Simulation summary

(111)-oriented SrTiO₃/CaZrO₃ perovskite superlattice, 3 and 1 cation planes in turn, stress-free, space group R3, pseudocubic axes a ≤ b ≤ c, single domain at 0 K and fixed strain; LDA (remark: the same calculation in r2SCAN+rVV10 missed its lab check; the cell is polar, so this may be a frozen ferroelectric's response; omits the quantum motion that keeps real SrTiO3 non-polar); out-of-plane dielectric constant between fields of ±1 MV/cm: 63.4; polarization induced by 1 MV/cm (normal to the layers, in the stiffer sense): 4.84 μC/cm²; energy density stored at 1 MV/cm (normal to the layers, in the stiffer sense): 2.33 J/cm³; polarization induced by 1 MV/cm (normal to the layers, in the softer sense): 6.20 μC/cm²; energy density stored at 1 MV/cm (normal to the layers, in the softer sense): 3.28 J/cm³
rutile cell of 16 TiO₂ formula units in which zirconium replaces 1 of the titanium atoms, stress-free, space group Fmm2, the ideal rutile cell's axes a ≤ b, single domain at 0 K and fixed strain; GGA-PBEsol (remark: the same calculation in r2SCAN+rVV10 missed its lab check; functionals disagree on whether it's polar; the cell is polar, so this may be a frozen ferroelectric's response; undoped rutile TiO2 comes out much too soft); dielectric constant along b between fields of ±1 MV/cm: 287; ΔP_b from 0 to 1 MV/cm (E ∥ b): 25.32 μC/cm²; stored energy density at 1 MV/cm along the b axis: 8.02 J/cm³
rutile cell of 8 TiO₂ formula units in which hafnium replaces 1 of the titanium atoms, film orientation: (110), biaxial strain: 0%, SG: C2/m, axes: ideal rutile cell, a ≤ b, T: 0 K, single domain, constant strain; r2SCAN+rVV10 with PBEsol's Born charges and ε∞ (remark: this method missed its lab check; for one orientation of the dopants; undoped rutile TiO2 comes out much too soft); out-of-plane differential permittivity averaged over fields from −1 to +1 MV/cm: 140; P(1 MV/cm) − P(0) along the film normal: 12.35 μC/cm²; out-of-plane energy storage density at 1 MV/cm: 5.45 J/cm³
anatase TiO2 with 1 Ga for Ti and 1 interstitial H in 16 formula units, lowest arrangement found, stress-free, space group P1, the ideal anatase cell's axes a ≤ b, single domain at 0 K and fixed strain; GGA-PBEsol (remark: the same calculation in r2SCAN+rVV10 missed its lab check); dielectric constant along b between fields of ±1 MV/cm: 58.7; induced polarization along b at 1 MV/cm (stiffer sense): 5.07 μC/cm²; stored energy density ∫E dP from 0 to 1 MV/cm along b, on the stiffer side of the P–E curve: 2.51 J/cm³; field-induced polarization at 1 MV/cm along b in the softer sense: 5.16 μC/cm²; stored energy density U under an electric field of 1 MV/cm in the more polarizable sense along b: 2.57 J/cm³
rutile TiO₂/GeO₂ (100) superlattice, period of 3 + 1 cation planes, zero-stress cell, P2/m symmetry, axes of the ideal rutile cell, single domain, constant strain, T = 0 K; r2SCAN+rVV10 with PBEsol's Born charges and ε∞ (remark: this method missed its lab check; undoped rutile TiO2 comes out much too soft); out-of-plane dielectric constant between fields of ±1 MV/cm: 49.9; out-of-plane polarisation induced by a field of 1 MV/cm: 4.33 μC/cm²; stored energy density U at 1 MV/cm along the stacking direction: 2.15 J/cm³
perovskite SrTiO₃ with 3 Sr replaced by Ba in a supercell of 4 formula units, lowest arrangement found, (111) film at +2% biaxial strain, space group Pm, pseudocubic axes a ≤ b ≤ c, single domain at 0 K and fixed strain; r2SCAN+rVV10 with PBEsol's Born charges and ε∞ (remark: this method missed its lab check; for one orientation of the dopants; the cell is polar, so this may be a frozen ferroelectric's response; omits the quantum motion that keeps real SrTiO3 non-polar); out-of-plane differential permittivity averaged over fields from −1 to +1 MV/cm: 42.0; polarisation response to a 1 MV/cm field normal to the film, in the less polarisable sense: 3.61 μC/cm²; energy-storage density W at 1 MV/cm normal to the film in the stiffer sense: 1.81 J/cm³
rutile-structured TiO₂, (111) film clamped to the lattice of RhO2, space group C2/m, the ideal rutile cell's axes a ≤ b, single domain at 0 K and fixed strain; GGA-PBEsol (remark: the same calculation in r2SCAN+rVV10 missed its lab check; its symmetry isn't settled; undoped rutile TiO2 comes out much too soft); out-of-plane differential permittivity averaged over fields from −1 to +1 MV/cm: 397; P(1 MV/cm) − P(0) along the film normal: 35.05 μC/cm²; out-of-plane energy storage density at 1 MV/cm: 16.18 J/cm³
anatase-type TiO₂ with Ti-site co-doping by 1 La and 1 Ta per 8 formula units, energetically most favorable arrangement found, stress-free cell (P1), referred to ideal anatase axes with a ≤ b, mechanically clamped single-domain response at 0 K; GGA-PBEsol (remark: the same calculation in r2SCAN+rVV10 missed its lab check; the cell is polar, so this may be a frozen ferroelectric's response); large-signal permittivity along a over ±1 MV/cm: 50.8; dielectric polarisation induced along a by a 1 MV cm⁻¹ field in the lower-permittivity sense: 4.39 μC/cm²; volumetric energy density on charging to 1 MV cm⁻¹ in the dielectrically stiffer sense along a: 2.16 J/cm³; induced polarization along the a axis at 1 MV/cm for the softer field polarity: 4.43 μC/cm²; energy storage density at 1 MV/cm along the a axis, in the softer sense: 2.21 J/cm³
perovskite SrTiO₃ with 1 Ti replaced by C in a supercell of 4 formula units, stress-free, space group P1, pseudocubic axes a ≤ b ≤ c, single domain at 0 K and fixed strain; r2SCAN+rVV10 with PBEsol's Born charges and ε∞ (remark: this method missed its lab check; the cell is polar, so this may be a frozen ferroelectric's response; omits the quantum motion that keeps real SrTiO3 non-polar); ε_r along c between E = −1 and +1 MV/cm: 64.9; field-induced polarization at 1 MV/cm along c (stiffer field polarity): 5.30 μC/cm²; stored energy density at 1 MV/cm along c (stiffer field polarity): 2.48 J/cm³; change in c-axis polarization on applying 1 MV/cm along c with the softer polarity: 6.02 μC/cm²; stored energy density at 1 MV/cm along c (softer field polarity): 2.90 J/cm³
rutile-structured TiO₂, stress-free, space group P42/mnm, the ideal rutile cell's axes a ≤ b, single domain at 0 K and fixed strain; LDA (remark: the same calculation in r2SCAN+rVV10 missed its lab check; undoped rutile TiO2 comes out much too soft); ε_r along c between E = −1 and +1 MV/cm: 272; ΔP_c at 1 MV/cm: 24.02 μC/cm²; ESD at 1 MV/cm along c: 10.91 J/cm³
rutile TiO2 with 1 Hf for Ti in 8 formula units, (101) film clamped to the lattice of RuO2, space group P-1, the ideal rutile cell's axes, single domain at 0 K and fixed strain; GGA-PBEsol (remark: the same calculation in r2SCAN+rVV10 missed its lab check; for one orientation of the dopants; undoped rutile TiO2 comes out much too soft); out-of-plane differential permittivity averaged over fields from −1 to +1 MV/cm: 299; P(1 MV/cm) − P(0) along the film normal: 26.41 μC/cm²; out-of-plane energy storage density at 1 MV/cm: 8.09 J/cm³
rutile TiO₂/SiO₂ (001) superlattice, 3 and 3 cation planes in turn, stress-free, space group Amm2, the ideal rutile cell's axes a ≤ b, single domain at 0 K and fixed strain; GGA-PBEsol (remark: the same calculation in r2SCAN+rVV10 missed its lab check; the cell is polar, so this may be a frozen ferroelectric's response; undoped rutile TiO2 comes out much too soft); out-of-plane dielectric constant between fields of ±1 MV/cm: 22.6; out-of-plane polarisation induced by a field of 1 MV/cm: 1.91 μC/cm²; stored energy density U at 1 MV/cm along the stacking direction: 0.96 J/cm³
rutile TiO2 with 2 Ga for Ti and 1 O vacancy in 8 formula units, lowest arrangement found, (110) film at 0% biaxial strain, space group Cm, the ideal rutile cell's axes a ≤ b, single domain at 0 K and fixed strain; r2SCAN+rVV10 with PBEsol's Born charges and ε∞ (remark: this method missed its lab check; functionals disagree on whether it's polar; for one orientation of the dopants; the cell is polar, so this may be a frozen ferroelectric's response; undoped rutile TiO2 comes out much too soft); out-of-plane differential permittivity averaged over fields from −1 to +1 MV/cm: 88.4; polarisation response to a 1 MV/cm field normal to the film, in the less polarisable sense: 6.19 μC/cm²; energy-storage density W at 1 MV/cm normal to the film in the stiffer sense: 2.90 J/cm³
perovskite-structured LaLuO₃, (001) epilayer, biaxial strain -3%, SG P21/m, pseudocubic a ≤ b, single domain, T = 0 K, const. strain; r2SCAN+rVV10 with PBEsol's Born charges and ε∞ (remark: not checked against measurements); out-of-plane differential permittivity averaged over fields from −1 to +1 MV/cm: 34.9; P(1 MV/cm) − P(0) along the film normal: 3.00 μC/cm²; out-of-plane energy storage density at 1 MV/cm: 1.51 J/cm³
anatase cell of 8 TiO₂ units in which lanthanum replaces 4 of the titanium atoms and 2 oxygen atoms are missing, most stable ordering identified (P21/c), optimized at zero stress, undistorted anatase axes labeled so that a ≤ b, single-domain state at 0 K and fixed strain; r2SCAN+rVV10 with PBEsol's Born charges and ε∞ (remark: this method missed its lab check; the anatase cell is probably only metastable; the anatase cell is partly reconstructed); dielectric constant along b between fields of ±1 MV/cm: 15.3; ΔP_b from 0 to 1 MV/cm (E ∥ b): 1.26 μC/cm²; stored energy density at 1 MV/cm along the b axis: 0.63 J/cm³
anatase-type TiO₂ containing 1 interstitial H and 1 Ti-site Lu for every 8 formula units, stress-free monoclinic cell (Cm), most stable ordering examined, axes of the anatase prototype with a ≤ b, constant-strain values for one domain at 0 K; r2SCAN+rVV10 with PBEsol's Born charges and ε∞ (remark: this method missed its lab check; the cell is polar, so this may be a frozen ferroelectric's response); dielectric constant along b between fields of ±1 MV/cm: 65.2; induced polarization along b at 1 MV/cm (stiffer sense): 5.46 μC/cm²; stored energy density ∫E dP from 0 to 1 MV/cm along b, on the stiffer side of the P–E curve: 2.53 J/cm³; field-induced polarization at 1 MV/cm along b in the softer sense: 5.91 μC/cm²; stored energy density U under an electric field of 1 MV/cm in the more polarizable sense along b: 2.76 J/cm³
Ruddlesden-Popper phase Ba₃Zr₂O₇, (001) film at -2% biaxial strain, space group Ccce, the ideal Ruddlesden-Popper cell's axes a ≤ b, single domain at 0 K and fixed strain; GGA-PBEsol (remark: not checked against measurements); out-of-plane differential permittivity averaged over fields from −1 to +1 MV/cm: 27.4; P(1 MV/cm) − P(0) along the film normal: 2.34 μC/cm²; out-of-plane energy storage density at 1 MV/cm: 1.16 J/cm³
rutile TiO₂ with 1 Ti replaced by Sc and 1 by Ta in a supercell of 16 formula units, lowest arrangement found, stress-free, space group Fmm2, the ideal rutile cell's axes a ≤ b, single domain at 0 K and fixed strain; r2SCAN+rVV10 with PBEsol's Born charges and ε∞ (remark: this method missed its lab check; functionals disagree on how polar it is; the cell is polar, so this may be a frozen ferroelectric's response; its symmetry isn't settled; undoped rutile TiO2 comes out much too soft); dielectric constant along b between fields of ±1 MV/cm: 223; ΔP_b from 0 to 1 MV/cm (E ∥ b): 19.70 μC/cm²; stored energy density at 1 MV/cm along the b axis: 6.08 J/cm³
TiO₂ in the rutile structure with Al on 2 of the Ti sites and 1 O site left vacant in 8 formula units, most stable configuration found, (101)-oriented film, +2% in-plane biaxial strain, P1 symmetry, axes of the ideal rutile cell, monodomain at 0 K and fixed strain; r2SCAN+rVV10 with PBEsol's Born charges and ε∞ (remark: this method missed its lab check; the cell is polar, so this may be a frozen ferroelectric's response; undoped rutile TiO2 comes out much too soft); out-of-plane differential permittivity averaged over fields from −1 to +1 MV/cm: 62.2; polarisation response to a 1 MV/cm field normal to the film, in the less polarisable sense: 5.29 μC/cm²; energy-storage density W at 1 MV/cm normal to the film in the stiffer sense: 2.60 J/cm³
anatase TiO2 with 3 Sn for Ti in 8 formula units, one quasi-random cell, stress-free, space group P2, the ideal anatase cell's axes a ≤ b, single domain at 0 K and fixed strain; r2SCAN+rVV10 with PBEsol's Born charges and ε∞ (remark: this method missed its lab check); dielectric constant along b between fields of ±1 MV/cm: 40.8; induced polarization along b at 1 MV/cm (stiffer sense): 3.49 μC/cm²; stored energy density ∫E dP from 0 to 1 MV/cm along b, on the stiffer side of the P–E curve: 1.69 J/cm³; field-induced polarization at 1 MV/cm along b in the softer sense: 3.56 μC/cm²; stored energy density U under an electric field of 1 MV/cm in the more polarizable sense along b: 1.73 J/cm³
Ruddlesden-Popper-type Sr₃Ti₂O₇ with 2 La and 2 Al substituting for Sr and Ti, respectively, per 2 formula units, lowest arrangement found, stress-free, space group Cmcm, the ideal Ruddlesden-Popper cell's axes a ≤ b, single domain at 0 K and fixed strain; r2SCAN+rVV10 with PBEsol's Born charges and ε∞ (remark: this method missed its lab check); dielectric constant along b between fields of ±1 MV/cm: 30.9; ΔP_b from 0 to 1 MV/cm (E ∥ b): 2.65 μC/cm²; stored energy density at 1 MV/cm along the b axis: 1.32 J/cm³
rutile TiO₂ with 1 Ti replaced by Sr and 2 by Ta in a supercell of 8 formula units, clamped single-domain crystal at 0 K, lowest-energy atomic arrangement found, optimized at zero stress, space group Cm, referred to ideal rutile axes a ≤ b; GGA-PBEsol (remark: the same calculation in r2SCAN+rVV10 missed its lab check; the cell is polar, so this may be a frozen ferroelectric's response; undoped rutile TiO2 comes out much too soft); ε_r along c between E = −1 and +1 MV/cm: 35.0; field-induced polarization at 1 MV/cm along c (stiffer field polarity): 2.98 μC/cm²; stored energy density at 1 MV/cm along c (stiffer field polarity): 1.48 J/cm³; change in c-axis polarization on applying 1 MV/cm along c with the softer polarity: 3.04 μC/cm²; stored energy density at 1 MV/cm along c (softer field polarity): 1.52 J/cm³
a (111) superlattice of perovskite SrTiO3 and LaScO3, 1 and 1 cation planes in turn, stress-free, space group Pc, pseudocubic axes a ≤ b ≤ c, single domain at 0 K and fixed strain; LDA (remark: the same calculation in r2SCAN+rVV10 missed its lab check; the cell is polar, so this may be a frozen ferroelectric's response; omits the quantum motion that keeps real SrTiO3 non-polar); out-of-plane dielectric constant between fields of ±1 MV/cm: 41.0; polarization induced by 1 MV/cm (normal to the layers, in the stiffer sense): 3.53 μC/cm²; energy density stored at 1 MV/cm (normal to the layers, in the stiffer sense): 1.75 J/cm³; polarization induced by 1 MV/cm (normal to the layers, in the softer sense): 3.56 μC/cm²; energy density stored at 1 MV/cm (normal to the layers, in the softer sense): 1.77 J/cm³
rutile TiO₂ with 1 Ti replaced by Be and 2 by Ta in a supercell of 8 formula units, clamped single-domain crystal at 0 K, lowest-energy atomic arrangement found, optimized at zero stress, space group Cm, referred to ideal rutile axes a ≤ b; GGA-PBEsol (remark: the same calculation in r2SCAN+rVV10 missed its lab check; the rutile cell is partly reconstructed; the cell is polar, so this may be a frozen ferroelectric's response; undoped rutile TiO2 comes out much too soft); dielectric constant along b between fields of ±1 MV/cm: 113; induced polarization along b at 1 MV/cm (stiffer sense): 7.52 μC/cm²; stored energy density ∫E dP from 0 to 1 MV/cm along b, on the stiffer side of the P–E curve: 3.55 J/cm³; field-induced polarization at 1 MV/cm along b in the softer sense: 12.37 μC/cm²; stored energy density U under an electric field of 1 MV/cm in the more polarizable sense along b: 6.97 J/cm³
rutile-structured TiO₂ with 4 aluminum substituted for titanium and 2 missing oxygen atoms per 16 formula units, lowest arrangement found, stress-free, space group C2/m, the ideal rutile cell's axes a ≤ b, single domain at 0 K and fixed strain; GGA-PBEsol (remark: the same calculation in r2SCAN+rVV10 missed its lab check; undoped rutile TiO2 comes out much too soft); ε_r along c between E = −1 and +1 MV/cm: 50.6; ΔP_c at 1 MV/cm: 4.39 μC/cm²; ESD at 1 MV/cm along c: 2.18 J/cm³
perovskite SrTiO₃ with 1 Sr replaced by Ba in a supercell of 4 formula units, (001) film at +1% biaxial strain, space group Pmm2, pseudocubic axes a ≤ b, single domain at 0 K and fixed strain; r2SCAN+rVV10 with PBEsol's Born charges and ε∞ (remark: this method missed its lab check; for one orientation of the dopants; the cell is polar, so this may be a frozen ferroelectric's response; omits the quantum motion that keeps real SrTiO3 non-polar); out-of-plane differential permittivity averaged over fields from −1 to +1 MV/cm: 154; P(1 MV/cm) − P(0) along the film normal: 13.54 μC/cm²; out-of-plane energy storage density at 1 MV/cm: 5.79 J/cm³
TiO₂ in the rutile structure with B on 2 of the Ti sites and 1 O site left vacant in 12 formula units, minimum-energy configuration among those tried, relaxed to σ = 0, SG P1, ideal rutile axes a ≤ b, one domain, 0 K, constant strain; GGA-PBEsol (remark: the same calculation in r2SCAN+rVV10 missed its lab check; the rutile cell is partly reconstructed; the rutile cell can't hold a distortion that may lower it; the cell is polar, so this may be a frozen ferroelectric's response; undoped rutile TiO2 comes out much too soft); ε_r along c between E = −1 and +1 MV/cm: 92.3; field-induced polarization at 1 MV/cm along c (stiffer field polarity): 8.04 μC/cm²; stored energy density at 1 MV/cm along c (stiffer field polarity): 3.97 J/cm³; change in c-axis polarization on applying 1 MV/cm along c with the softer polarity: 8.13 μC/cm²; stored energy density at 1 MV/cm along c (softer field polarity): 4.03 J/cm³
perovskite (SrTiO₃)_8 cell with N occupying 1 and F occupying 1 of the O positions, most stable configuration found, fully relaxed, P1 symmetry, pseudocubic a ≤ b ≤ c, clamped single-domain values at 0 K; GGA-PBEsol (remark: the same calculation in r2SCAN+rVV10 missed its lab check; functionals disagree on how polar it is; the cell is polar, so this may be a frozen ferroelectric's response; its symmetry isn't settled; omits the quantum motion that keeps real SrTiO3 non-polar); large-signal permittivity along a over ±1 MV/cm: 196; dielectric polarisation induced along a by a 1 MV cm⁻¹ field in the lower-permittivity sense: 17.16 μC/cm²; volumetric energy density on charging to 1 MV cm⁻¹ in the dielectrically stiffer sense along a: 4.99 J/cm³; induced polarization along the a axis at 1 MV/cm for the softer field polarity: 17.29 μC/cm²; energy storage density at 1 MV/cm along the a axis, in the softer sense: 5.82 J/cm³
perovskite SrTiO₃ supercell of 4 formula units with 1 Ti vacancy and 2 O vacancies, most stable configuration found, fully relaxed, P1 symmetry, pseudocubic a ≤ b ≤ c, clamped single-domain values at 0 K; r2SCAN+rVV10 with PBEsol's Born charges and ε∞ (remark: this method missed its lab check; functionals disagree on whether it's polar; seems to include a switch that may be irreversible; the cell is polar, so this may be a frozen ferroelectric's response; omits the quantum motion that keeps real SrTiO3 non-polar); ε_r along c between E = −1 and +1 MV/cm: 126; field-induced polarization at 1 MV/cm along c (stiffer field polarity): 3.58 μC/cm²; stored energy density at 1 MV/cm along c (stiffer field polarity): 1.60 J/cm³; change in c-axis polarization on applying 1 MV/cm along c with the softer polarity: 18.62 μC/cm²; stored energy density at 1 MV/cm along c (softer field polarity): 1.75 J/cm³
(110)-oriented SrTiO₃/BaTiO₃ perovskite superlattice, 3 and 1 cation planes in turn, stress-free, space group Pm, pseudocubic axes a ≤ b, single domain at 0 K and fixed strain; LDA (remark: the same calculation in r2SCAN+rVV10 missed its lab check; functionals disagree on how polar it is; seems to include a switch that may be irreversible; the cell is polar, so this may be a frozen ferroelectric's response; omits the quantum motion that keeps real SrTiO3 non-polar); out-of-plane dielectric constant between fields of ±1 MV/cm: 277; out-of-plane polarisation induced by a field of 1 MV/cm: 24.46 μC/cm²; stored energy density U at 1 MV/cm along the stacking direction: 4.70 J/cm³
rutile TiO2 with 1 Al for Ti and 1 F for O in 8 formula units, lowest arrangement found, (110) film clamped to the lattice of SnO2, space group P1, the ideal rutile cell's axes a ≤ b, single domain at 0 K and fixed strain; GGA-PBEsol (remark: the same calculation in r2SCAN+rVV10 missed its lab check; the cell is polar, so this may be a frozen ferroelectric's response; undoped rutile TiO2 comes out much too soft); out-of-plane differential permittivity averaged over fields from −1 to +1 MV/cm: 39.2; polarisation response to a 1 MV/cm field normal to the film, in the less polarisable sense: 3.25 μC/cm²; energy-storage density W at 1 MV/cm normal to the film in the stiffer sense: 1.61 J/cm³
perovskite SrTiO3 with 1 Ce for Ti in 4 formula units, stress-free, space group P1, pseudocubic axes a ≤ b ≤ c, single domain at 0 K and fixed strain; r2SCAN+rVV10 with PBEsol's Born charges and ε∞ (remark: this method missed its lab check; seems to include a switch that may be irreversible; the cell is polar, so this may be a frozen ferroelectric's response; omits the quantum motion that keeps real SrTiO3 non-polar); dielectric constant along b between fields of ±1 MV/cm: 198; induced polarization along b at 1 MV/cm (stiffer sense): 4.18 μC/cm²; stored energy density ∫E dP from 0 to 1 MV/cm along b, on the stiffer side of the P–E curve: 1.99 J/cm³; field-induced polarization at 1 MV/cm along b in the softer sense: 30.64 μC/cm²; stored energy density U under an electric field of 1 MV/cm in the more polarizable sense along b: 3.85 J/cm³